DFT results

Formula; Space group; Theory; Remark; Enthalpy of mixing ΔH_mix from the Pmmn end members MgPt₂Ga₂ and MgPt₂Al₂ [meV atom⁻¹]
orthorhombic MgPt₂AlGa; Fmm2; BEEF-vdW; doubtful: it includes the strain energy of another functional's geometry; -0.645